Calculated properties

Task: estimate the RPBE//r2SCAN+rVV10 result for the reaction Cl* + H* → HCl(g) (recombinative desorption) at two top atoms that face each other across a trough (Si-Cl and Ge-H) on Si(110) with H termination away from the reaction site (1.25 nm² slab cell) (remark: not checked against measurements).
Answer: reaction energy ΔEr to the isolated products 2.29 eV, energy of reaction to the adsorbed products (desorption not included) 2.32 eV and desorption energy of the gaseous product -0.03 eV

Task: estimate the r2SCAN+rVV10 result for the reaction Nb-O + HBr → Nb-Br + H-O of one molecule with one Nb-O bond in Nb2O5 (amorphous) (one bond selected for low ETS, r = 2.09 Å, CN(attacked Nb) = 5 O, CN(leaving O) = 2 Nb, θ(Nb–O–Nb) = 127°) (remark: this method missed its lab check on reaction energies; a learned potential made the glass; other bonds change too; the search is unsure in glasses with a metal; the molecule falls apart with no barrier; the attacked bond doesn't fully break).
Answer: reaction energy relative to the gas-phase molecule and the pristine glass (negative = exothermic) -1.13 eV

Q: What does r2SCAN+rVV10 give for the reaction Zn-O-H* + LaCp3 → Zn-O-La(C5H5)2* + CpH (next cycle's ligand exchange; following O-H* + ZnMe2 → O-ZnMe* + CH4 and then O-ZnMe* + H2O → O-Zn(OH)* + CH4; the grafted Zn is bonded to one O and one OH of the surface) on (101) surface of α-cristobalite SiO2 with 4.9 Q³ silanols per nm² (periodic cell with a 1.63 nm² cross section) (remark: not checked against measurements; other bonds change too)?
A: The reaction energy from separated reactants to separated products is -1.02 eV, the ΔE_rxn from separated reactants to products still adsorbed on the surface is -1.80 eV and the desorption energy of the gas-phase product is 0.79 eV.

Task: estimate the r2SCAN+rVV10 result for the etch step (*AsH)(*Cl)InCl2 → the surface without it + InCl3(g) (InCl3 leaving; once the site has reacted with 3 HCl) on (110)-oriented InAs with a clean surface (lateral cell area of 1.57 nm²) (remark: not checked against measurements; it's only for a move to another site).
Answer: ΔE_rxn before desorption of the products 0.00 eV